| compound | space group | system | functional | remark | result |
|---|---|---|---|---|---|
| Li$_{6}$SbAsO$_{8}$ | P2 | neutral oxygen vacancy (next to 1 As), 32-atom host supercell | PBEsol | - | calculated largest eigenvalue gap in the neighborhood of the Fermi level 2.670 eV; calculated electronic gap between occupied and empty levels 2.670 eV |
| Na2BaSi4 | Ima2 | Ca substituting for Na (13-fold site), 1 in 8 | PBE | - | length of lattice vector a 9.555 Å; b lattice parameter 18.06 Å; lattice constant c 8.504 Å; average nearest-neighbor distance at the 13-coordinate dopant site 3.559 Å; per-atom volume change ΔV/V$_{0}$ -1.113 % |
| vacancy-ordered double perovskite Rb$_{2}$SnCl$_{6}$ | - | (111) surface plane, t$_{film}$ = 5.8 Å | PBE0@PBE | - | electron affinity 3.3 eV |
| LiAgReI$_{6}$ | R3 | 2D sheet, 1L | LDA | - | maximum atom-resolved spin moment 1.984 μB |
| InAlPSb | P3m1 | (11$\bar{2}$0) surface plane, t$_{film}$ = 6.4 Å | PBE | - | ⟨d$_{NN}$⟩ 2.514 Å; distance between the top and bottom atomic planes of the slab 5.210 Å; shortest interatomic distance 2.351 Å |
| Hf$_{2}$ZrCN | R3m | - | optB88-vdW | - | average DOS within approximately ±0.4 eV of the Fermi level 0.527 states/eV per atom |
| HfSiC$_{2}$ | R3m | (11$\bar{2}$0) surface plane, t$_{film}$ = 6.6 Å | PBEsol | - | calculated E$_{g}$^dir 0.872 eV |
| Fe$_{3}$Ag | Pm$\bar{3}$m | - | EAM (force field) | - | transverse acoustic velocity v$_{T}$ in polycrystalline form 2.256 km s⁻¹; Debye temperature derived from elastic moduli 314.5 K |
| Cu3Au-type TiZn$_{3}$ | - | (111) surface plane, t$_{film}$ = 8.9 Å | LDA | - | average DOS within approximately ±0.2 eV of the Fermi level 0.817 states/eV per atom |
| LaYAl4 | I-4m2 | - | LDA | doubtful: it includes the strain energy of another functional's geometry | mixing energy relative to YAl$_{2}$ and LaAl$_{2}$ in the Fd$\bar{3}$m structure 26.34 meV/atom |
| β-NaFeO2-type MgSiN$_{2}$ | - | (010) surface plane, t$_{film}$ = 16.2 Å | PET-MAD-S 1.6+D3(BJ) (machine-learned potential) | - | specific surface energy 2.4 J m⁻² |
| Th$_{2}$Ga | I4/mcm | (101) surface plane, t$_{film}$ = 9.1 Å | r2SCAN | - | calculated E$_{gap}$ 0.0 eV |
| NbSi3C4 | P3m1 | N substituting for C (site 2 of 4), 1 in 16 | LAK | doubtful: it includes the strain energy of another functional's geometry | substitutional energy -2.2 eV |
| Bi$_{2}$Sb$_{2}$Te$_{5}$Se | Cm | 2D sheet, 1L | HSE06 | - | calculated E$_{gap}$ 1.2 eV |
| hcp Al | P63/mmc | (11-20) surface, 11.4 Å film | PBEsol | - | ⟨d$_{NN}$⟩ 2.758 Å; distance between the top and bottom atomic planes of the slab 9.711 Å; shortest interatomic distance 2.733 Å |
| Mo$_{4}$S$_{3}$Se$_{5}$ | P3m1 | neutral sulfur vacancy (site 1 of 3), pure-element reservoirs, 36-atom supercell | r²SCAN+D3(BJ) | - | formation enthalpy 3.5 eV |
| Ba$_{2}$TiTaO$_{6}$ | P4/mmm | neutral barium vacancy, 30-atom host supercell | BLYP | - | average DOS within approximately ±0.4 eV of the Fermi level 0.131 states/eV per atom |
| LiAl$_{3}$ | I4/mmm | (100) surface plane, t$_{film}$ = 8.1 Å | PBE | - | specific surface energy 0.9 J m⁻² |
| Mg$_{2}$SnSiN$_{4}$ | I$\bar{4}$ | (100) surface plane, t$_{film}$ = 4.7 Å | HSE06@PBE | - | ionization potential 5.2 eV |
| Ga$_{7}$FeSe$_{8}$ | Cm | middle impurity pair | MS2 | doubtful: the moment doesn't fit the electron count, so bands are partly filled on this k-mesh | net spin magnetic moment per cell 7.774 μB; maximum atom-resolved spin moment 3.151 μB |
| Bi$_{3}$Se$_{4}$ | R$\bar{3}$m | 2D sheet, 1L | PBE+D3(BJ) | - | cleavage energy E$_{cl}$ 0.4 J m⁻² |
| In$_{3}$GaN$_{4}$ | Pm | - | PET-OMat-S (machine-learned potential) | - | formation energy per atom -0.1 eV/atom |
| HfZr2N3 | I4/mmm | (001) surface, 20.6 Å film | PBE | - | average DOS within approximately ±0.2 eV of the Fermi level 0.345 states/eV per atom |
| SnSi2Ge3 | I-4m2 | (100) surface, 4.1 Å film, hydrogen-capped | PET-MAD-S 1.6 (machine-learned potential) | - | surface formation energy with respect to the bulk and H$_{2}$ molecules 0.354 J m⁻² |